scalar-relativistic r2SCAN run on single gas-phase pair of neutral K and Rh atoms, best candidate found for the electronic ground state finished: energy of the next electron configuration found above the lowest (0.25 Å apart) = 0.04 eV, energy of the next electron configuration found above the lowest (0.3 Å apart) = 1 eV, energy of the next electron configuration found above the lowest (0.35 Å apart) = 0.86 eV, energy of the next electron configuration found above the lowest (0.4 Å apart) = 0.23 eV, energy of the next electron configuration found above the lowest (1.8 Å apart) = 1 eV, energy of the next electron configuration found above the lowest (2 Å apart) = 0.21 eV
r2SCAN+rVV10 run on β-Si3N4(0001) with 6.0 NH2 and 6.0 NH per nm², band of the symmetric Mo-Cl stretch of Cl bonded to Mo (one mode per cell) at the reacting site after the step N-H* + MoCl5 → N-MoCl4* + HCl, 1.5 nm² cell (remark: such values missed their lab check in r2SCAN+rVV10; the product may have lower forms; less sure, as it couples to atoms that were held) finished: harmonic wavenumber = 346 cm-1, harmonic wavenumber with D in place of H = 345 cm-1
PBEsol + Boltzmann transport run on carbon adsorption system on bcc molybdenum (111) with one adsorbed atom per cell, surface unit cell of area 155 Å² (remark: the same calculation in r2SCAN missed its lab check) finished: diffuseness 1 - p of electron scattering (share of drift momentum lost, 0 if specular) = 0.898, added resistivity times thickness per surface of a thick film = 10.10 μΩ cm nm, diffuse-scattering cross-section per defect = -8.9 Å², rise in resistivity times thickness over the clean surface's, scaled to one defect per nm² = -1.00 μΩ cm nm
RPBE//r2SCAN+rVV10 run on low-cristobalite SiO2(101) with 4.9 F per nm², ligand transfer F* + AlCl(CH3)2 → Cl* + AlF(CH3)2, which hands Cl to a top Si atom (originally bonded to 3 O and 1 F), surface area of 1.63 nm² per cell (remark: not checked against measurements) finished: adsorption energy before reaction (negative if bound) = 0.13 eV, reaction energy (from the separated reactants to the separated products) = 0.31 eV
r2SCAN on PBEsol geometries run on tetragonal AlTi (space group P4/mmm, tetragonal), Ti lattice sites left vacant at random, Ti-site fraction 12%, overall site fraction 5.9/100 (remark: a cell changed shape, which a film might not allow) finished: density of states at the Fermi level = 0.78 states/(eV atom)
B2GP-PLYP-D3(BJ)//ωB97X-D3(BJ) run on gas-phase dissociative electron attachment e⁻ + Si(NMe2)(OEt) → Si(NMe2)⁻ + OEt (remark: not checked against measurements; a ground state's spin is unsure; a structure keeps a stray imaginary mode) finished: thermochemical threshold energy at 0 K = 4.49 eV
r²SCAN run on zinc-blende InP (space group F-43m), vacancy of In, net spin 1 μB at charge -2 and 0 μB at charge -3 finished: mass-weighted displacement ΔQ between the charge states (-2/-3) = 3.90 amu^½ Å, largest displacement of an atom between the charge states (-2/-3) = 0.32 Å
r2SCAN ΔSCF on HSE06 geometries run on amorphous HfO2 on amorphous InGaZnO4, In atom (bonded to 6 O at 2.05 to 2.38 Å; 5.5 Å into the amorphous InGaZnO4 from the interface) in a stack (remark: atoms' shifts narrowly missed their lab check; one small model of the interface) finished: core-level In 3d binding-energy shift (relative to the mean line inside the amorphous InGaZnO4) = -0.02 eV
rev-vdW-DF2 run on CHCH2CCCHCHC adsorbed on Ir(211) finished: net Bader charge on the adsorbate = -0.84 e, work function change on adsorption (one adsorbate per 1.09 nm²) = -0.86 eV, highest harmonic wavenumber of the adsorbate = 3053 cm-1
HSE run on monoclinic ZrO2 (space group P21/c), Ti on Zr's site, charge -2, spin 1, about C1 symmetry, nucleus: Zr with 7 O at 1.98 to 2.32 Å, 3.93 Å from the atom with the most spin finished: net spin on the atom (in its Voronoi cell) = 0.018 electrons, net s spin on the atom (in its PAW sphere) = 0.002 electrons, net d spin on the atom (in its PAW sphere) = 0.014 electrons
HSE06 (relaxed in HSE06) run on self-trapped holes (a peroxide at charge +2) in amorphous In-Ga-Zn oxide (In:Ga:Zn = 1:3:2), mean over sites at the top of the valence band (remark: a learned potential made the glass; not checked against measurements, and a related check on crystals missed) finished: transition level below conduction band (+2/0) = 2.14 eV, transition level below conduction band (+2/+1) = 1.93 eV, transition level below conduction band (+1/0) = 2.36 eV, transition level above valence band (+2/0) = 0.75 eV, transition level above valence band (+2/+1) = 0.96 eV, transition level above valence band (+1/0) = 0.54 eV
r²SCAN run on non-crystalline In-Zn oxide of metal composition In:Zn = 5:1, Zn atom (bonded to 5 O; 3.53 Å from the defect) at an O vacancy (charge 0; the missing O was bonded to 3 In; nearest metals In at 1.9 Å, In at 2.5 Å, In at 2.5 Å, In at 3.1 Å and In at 3.3 Å) (remark: such values missed their lab check; a learned potential made the glass; it may ionize in a larger cell) finished: quadrupole coupling C_Q of ⁶⁷Zn = 32.2 MHz, field-gradient asymmetry η = 0.74
LAK on r2SCAN geometries run on amorphous In-Zn oxide (In:Zn = 2:1), Zn atom (bonded to 5 O at 1.93 to 2.30 Å), defect-free, quenched sample 1 (remark: such values missed their lab check; a learned potential made the glass) finished: quadrupole coupling C_Q of ⁶⁷Zn = 24.2 MHz
ωB97M-V//ωB97X-D3(BJ) run on the gas-phase dissociative electron attachment e⁻ + P(iPr)Cl2 → P(iPr)Cl⁻ + Cl (remark: not checked against measurements) finished: thermochemical threshold energy at 0 K = 2.27 eV
r²SCAN run on Mn at the fcc Cu Σ9 (114)[1-10] symmetric tilt GB, areal solute density 1/1.08 nm⁻² (remark: this method missed its lab check) finished: segregation energy from a substitutional site in bulk Cu (negative if bound) (most stable site) = -0.29 eV
r2SCAN+rVV10 run on clean Ge(111)-2x2, adatom model, reaction SiHCl3(g) → SiHCl2* + Cl* (dissociative adsorption; SiHCl2 goes to the Ge adatom and Cl to the Ge rest atom) at an adatom and the nearest rest atom (bare Ge and bare Ge), A = 1.66 nm² per surface cell (remark: not checked against measurements) finished: adsorption energy before reaction (negative if bound) = -0.46 eV, reaction energy (from the separated reactants to the product) = -0.81 eV
CCSD(T)//ωB97X-D3(BJ) run on gas-phase DEA channel HN3 + e⁻ → N2 + NH⁻, parent molecule: hydrazoic acid (remark: not checked against measurements) finished: thermochemical threshold energy at 0 K = 0.23 eV
LC-ωPBE-D3(BJ)/SMD//B3LYP-D4 with no outer waters run on aqueous conversion of [Cu(C2F3O2)(H2O)3] (distorted tetrahedral, singlet, ligand bound by 1 carboxyl O) to [Cu(C2F3O2)(H2O)] (linear, singlet, ligand bound by 1 carboxyl O), balanced by liquid water; ligand, in any protonation state: trifluoroacetate (remark: not checked against measurements) finished: standard Gibbs energy change at 25 °C = -20.5 kJ/mol
rev-vdW-DF2 run on atomic bromine adsorbed on HfN(100) exposing both Hf and N atoms (remark: this method missed its lab check on binding energies; the program warned about an electronic state) finished: harmonic free energy of adsorption at 10 Pa (200 °C) = -3.29 eV, harmonic free energy of adsorption at 10 Pa (300 °C) = -3.09 eV, harmonic free energy of adsorption at 10 Pa (400 °C) = -2.89 eV
DLPNO-CCSD(T)/CBS//B3LYP-D4 plus ωB97M-V/SMD solvation with no outer waters run on the aqueous equilibrium [Ti(H2O)7]⁴⁺ + Cl⁻ ⇌ [TiCl(H2O)5]³⁺ + 2 H2O (remark: the same calculation in ωB97M-V/SMD missed its lab check; the method's mean absolute error on like measurements is 9.5 log units) finished: log10 of the binding constant at 25 °C = 24.8
transition-state theory on optB88-vdW//r2SCAN+rVV10 run on bare amorphous Al2O3 surface, reaction SiMe3(NMe2) → SiMe3* + NMe2* (SiMe3(NMe2) = (dimethylamino)trimethylsilane), lateral cell area 1.11 nm², under 10 Pa of gas (remark: r2SCAN+rVV10 missed its lab check on sticking probabilities; one patch of a glass that a learned potential made) finished: Arrhenius activation energy of the reaction from the adsorbed state (250 °C) = 0.42 eV, log10 of the rate constant of the reaction from the adsorbed state in s⁻¹ (250 °C) = 8.1, log10 of the reverse rate constant in s⁻¹ (250 °C) = 4.3, log10 of the forward rate per site in s⁻¹, ignoring the reverse reaction (250 °C) = 4.3
RPBE on r2SCAN+rVV10 geometries run on one Pd atom on free-standing monolayer h-BN with a four-atom hole (one N and its three neighbours) whose 6 rim atoms each carry one H (remark: not checked against measurements) finished: barrier to pass through the sheet from where it lands = 0.80 eV
r2SCAN with semicore states run on non-crystalline In-Zn oxide of metal composition In:Zn = 1:1, O atom (bonded to 2 In and 1 Zn at 1.93 to 2.11 Å), sample 3, generated by quenching, no defect introduced (remark: such values missed their lab check; a learned potential made the glass) finished: quadrupole coupling C_Q of ¹⁷O = 4.27 MHz
DD-PBE0 run on substitutional nitrogen impurity (N_O) in amorphous In-Ga-Zn-O of composition In:Ga:Zn = 4:1:1, O site originally coordinated by three In atoms at 2.07, 2.10 and 2.23 Å (remark: a learned potential made the glass; not checked against measurements, and a related check on crystals missed; a single hole may be bound too weakly; one site in one model) finished: effective correlation energy U = -0.51 eV
optB88-vdW//rev-vdW-DF2 run on SiCl2F2(ads) on CoSi2(111) with Si termination (remark: the same calculation in rev-vdW-DF2 missed its lab check) finished: adsorption energy (negative if bound) = -0.42 eV, formation energy (against HF(g), SiH4(g), HCl(g) and H2(g)) = -4.70 eV
rev-vdW-DF2 run on dissociation of adsorbed CH3 into CH2* and H* on Al-terminated θ-CuAl2(001) finished: C-H distance in the transition state (breaking bond) = 1.74 Å, magnitude of the transition state's imaginary frequency (rigid slab) = 1087 cm-1, net Bader charge on the adsorbate in the transition state = -1.42 e, zero-point correction to the forward barrier = -0.16 eV
r2SCAN+rVV10 run on Si(110) surface with its remaining dangling bonds terminated by H, reaction SiH3CH3(g) → SiH2CH3* + H* (dissociative adsorption) at two bonded surface atoms (bare Si and bare Si), A = 1.25 nm² per surface cell finished: Si-Si distance at the transition state (a bond that the reaction forms) = 2.88 Å, H-Si distance at the transition state (a bond that the reaction forms) = 1.59 Å, Si-H distance at the transition state (a bond that the reaction breaks) = 1.75 Å, lower bound on the transition state's imaginary frequency = 175 cm-1
r²SCAN run on amorphous Ga-Zn oxide (Ga:Zn = 1:1), Zn atom (bonded to 4 O; 3.69 Å from the defect) at an O vacancy (charge 0; the missing O was bonded to 2 Ga and 1 Zn; nearest metals Ga at 1.4 Å, Zn at 1.8 Å, Ga at 2.1 Å, Ga at 3.3 Å and Zn at 3.3 Å) (remark: such values missed their lab check; a learned potential made the glass) finished: quadrupole coupling C_Q of ⁶⁷Zn = 23.4 MHz, field-gradient asymmetry η = 0.73
DD-PBE0 on HSE06 geometries run on zinc-blende GaAs, gallium vacancy, charge state -1, S = 1, approximately C_3v symmetry (remark: probably depends on the cell's size) finished: net spin on all the As atoms = 1.69 electrons, net spin on all the Ga atoms = 0.30 electrons
r²SCAN run on 2H-AlN, complex of an aluminum vacancy and a zirconium dopant on an aluminum site, minimum-energy geometry along the jump path (remark: a rival form or path lies close; not checked against measurements) finished: relaxation volume (charge -2, Fermi level at the valence band top) = 10.7 Å³, relaxation volume (charge -2, Fermi level at the conduction band bottom) = -2.8 Å³
r²SCAN run on C (space group Fd-3m), interstitial H next to interstitial H, charge 0, C3v symmetry, atom: the defect's H with the shorter distance to its nearest C, with 1 C as neighbours finished: single-atom (Einstein) wavenumber (stiffest axis, with all other atoms held) = 3594 cm-1, single-atom (Einstein) wavenumber (middle axis, with all other atoms held) = 1813 cm-1, single-atom (Einstein) wavenumber (softest axis, with all other atoms held) = 1810 cm-1
RPBE at r2SCAN's lattice run on orthorhombic Si2N2O (space group Cmc2_1, orthorhombic), complex of the hydrogen interstitial and a phosphorus dopant on a silicon site, charge -2, C1 symmetry, local vibrational mode: the 2nd highest of 2, a bend or wag of H across its bond to N (remark: may depend on the cell's size and k-points) finished: harmonic wavenumber = 1349 cm-1